Calculated properties

With GGA-PBEsol, we obtain for LuCoC2 [Amm2] (relaxed using the r2SCAN functional, a the shortest axis and c the longest) a product ρλ of resistivity and mean free path (constant mean free path, along a) of 12.7 ×10⁻¹⁶ Ω m², a product ρλ of resistivity and mean free path (constant mean free path, along b) of 28.7 ×10⁻¹⁶ Ω m², a product ρλ of resistivity and mean free path (constant mean free path, along c) of 23.1 ×10⁻¹⁶ Ω m² and a product ρλ of resistivity and mean free path (constant mean free path, from the conductivity's mean over directions) of 19.1 ×10⁻¹⁶ Ω m².
Calculations on an O atom (neighbours Ga at 1.82 Å (which has 4 O), Ga at 1.89 Å (5 O), In at 2.09 Å (5 O); 2.66 Å from the defect) at an O vacancy (charge 0; the missing O was bonded to 1 In, 2 Ga and 1 Zn; nearest metals Ga at 1.6 Å, In at 1.7 Å, Ga at 2.5 Å, Zn at 2.6 Å and In at 3.8 Å) in amorphous In-Ga-Zn oxide (In:Ga:Zn = 1:2:1) with HSE06 on r2SCAN geometries (remark: such values missed their lab check; a learned potential made the glass) yield a quadrupole coupling C_Q of ¹⁷O of 6.09 MHz and a field-gradient asymmetry η of 0.33.
Calculations on an O atom (bonded to 1 In and 3 Zn; 3.61 Å from the defect) at an O vacancy holding one H (charge -1; as H on metal; the missing O was bonded to 2 Ga and 1 Zn; nearest metals Ga at 1.6 Å, Zn at 1.6 Å, Ga at 1.9 Å, Zn at 3.6 Å and Ga at 3.8 Å) in amorphous InGaZnO4 with HSE06 on r2SCAN geometries (remark: such values missed their lab check; a learned potential made the glass; metals trap two of the electrons, and in HSE06 such forms are almost never as stable as charge +1; includes a lasting rearrangement of the glass) yield a quadrupole coupling C_Q of ¹⁷O of 0.89 MHz.
With B2GP-PLYP-D3(BJ)//ωB97X-D3(BJ), we obtain for the gas-phase dissociative ionization e⁻ + GaH(OMe)2 → Ga(OMe)2 + H⁺ + 2 e⁻ (remark: not checked against measurements) a thermochemical threshold energy at 0 K of 16.91 eV.
Calculations on adsorbed IrO(CH2CHCH2) on Ir(211) with rev-vdW-DF2 yield a shortest bond from adsorbate Ir to surface Ir of 2.64 Å, a shortest bond from adsorbate C to surface Ir of 2.13 Å, a shortest bond from adsorbate O to surface Ir of 1.91 Å, a longest Ir-C bond length within the adsorbate of 2.20 Å, a longest C-C bond length within the adsorbate of 1.49 Å and a Ir-O bond length within the adsorbate of 1.98 Å.
Calculations on the reaction C4H7O2* + H* → C3H8 + CO2* at a full inhibitor layer of butanoic acid (bound by nPrCOOH + OH* → C4H7O2* + H2O; 3.4 per nm²) on amorphous SiO2 with 4.1 OH/nm² (simulation cell cross-section 1.45 nm²) with transition-state theory on optB88-vdW//r2SCAN+rVV10 (remark: r2SCAN+rVV10 missed its lab check on layers' densities and losses; a higher saddle may lie on the way; one patch of a glass that a learned potential made; the loss may only thin the layer; the slab has a lower form; with estimated vibrations) yield a log10 of the net rate per site in s⁻¹, ignoring competing reactions (150 °C) of -26.2, a log10 of the net rate per site in s⁻¹, ignoring competing reactions (250 °C) of -18.7, a log10 of the net rate per site in s⁻¹, ignoring competing reactions (350 °C) of -13.5 and a log10 of the net rate per site in s⁻¹, ignoring competing reactions (450 °C) of -9.8.
Calculations on the L12 Al3Sc(111) / 4 atomic planes of hcp Ru(0001) / L12 Al3Sc(111) junction (listed from the bottom up, matched at 3:13:3 surface cells, strained by up to 1.8%, each crystal's close-packed rows turned from the last one's by 16° then 16°, the two leads aligned) with r2SCAN meta-GGA (remark: this method missed its lab check; an idealized interface) yield a work of adhesion (between the Ru and the upper Al3Sc) of 3.90 J/m².
With RPBE//r2SCAN+rVV10, we obtain for the reaction OH(surface) + HBr(g) → Br(surface) + H2O(g) on hydroxylated monoclinic HfO2(001) with a bridging OH coverage of 7.6 per nm², in which 0.9 OH per nm² have been replaced by Br (1.05 nm^2 surface supercell) (remark: not checked against measurements) a mean reaction energy (from zero up to this coverage) of -0.23 eV.
Calculations on cleavage of the TiCl(OH)2–OH bond in gas-phase TiCl(OH)3 with CCSD(T)//ωB97X-D3(BJ) (remark: not checked against measurements; some of this molecule's thresholds have a large triples correction) yield a bond dissociation energy at 0 K of 4.54 eV.
With PBE0-D3(BJ)//ωB97X-D3(BJ), we obtain for the gas-phase ion-pair formation e⁻ + AlMe(NEtMe) → AlMe⁺ + NEtMe⁻ + e⁻ (remark: not checked against measurements) a thermochemical threshold energy at 0 K of 9.52 eV.
With harmonic transition-state theory on optB88-vdW//rev-vdW-DF2, we obtain for the reaction SiCl2SiCl3* → SiCl3* + SiCl2* on Si-terminated tetragonal MoSi2(112) precovered with 7.3 N per nm² (cell cross-section 1.24 nm^2) (remark: the same calculation in rev-vdW-DF2 missed its lab check on clean surfaces' barriers; the surface itself rearranges; the layer has a lower arrangement that the search missed; may include a further rebuilding of the surface; a lower path, on which other bonds change too, may exist) a log10 of the forward rate constant in s⁻¹ (200 °C) of -2.9, a log10 of the forward rate constant in s⁻¹ (300 °C) of -0.2 and a log10 of the forward rate constant in s⁻¹ (400 °C) of 1.7.
With rev-vdW-DF2//r2SCAN+rVV10, we obtain for atomic H adsorbed on β-Si3N4(0001) with 6.0 Si-H and 6.0 NH per nm² (adsorbate loading of 0.67 per nm²) (remark: not checked against measurements) an adsorption energy (negative if bound) of -0.15 eV and an adsorption energy (against half a free H2 molecule) of 2.28 eV.
With r2SCAN+rVV10, we obtain for the reaction Zn(TMEDA)* + 2 F* → Zn vacancy + ZnF2(TMEDA)(g) (TMEDA = tetramethylethylenediamine) at a top Zn atom (originally bonded to 5 F) on ZnF2 (110) (1.65 nm^2 surface supercell) (remark: not checked against measurements) a desorption energy of the etch product of 4.82 eV.
Calculations on electron-attachment-induced CF loss from gas-phase C3F3 giving CF2C⁻ (parent molecule: trifluoropropargyl radical) with r2SCAN-D4//ωB97X-D3(BJ) (remark: not checked against measurements) yield a thermochemical threshold energy at 0 K of 3.29 eV.
Calculations on the reaction Cl* + H* → HCl(g) (recombinative desorption; both atoms leave one Si atom) with both atoms from the first of two neighbouring top atoms that aren't dimerised (SiH-Cl and SiH-H) on otherwise H-covered Si(001)-2×1 with its in-plane lattice constant strained by +3.0% (periodic surface cell, 2.51 nm²) with ωB97M-V//r2SCAN+rVV10 (remark: r2SCAN+rVV10 missed its lab check on barriers) yield an activation barrier of 2.99 eV and a reverse barrier (from the adsorbed products) of 0.54 eV.
Calculations on polar Pca2₁ HfO2 with cation-site fractions of 6.25% Si and 6.25% Ce (zero stress, one Hf28Si2Ce2O64 special quasirandom structure (SQS)) with GGA-PBEsol (remark: not checked against measurements) yield a mean optical permittivity of 5.21.